When chalcopyrite CdGeAs₂(110) [I4̄2d, no. 122] (film thickness 6.4 Å) is calculated with PW91, the electron affinity (EA) is 4.56 eV.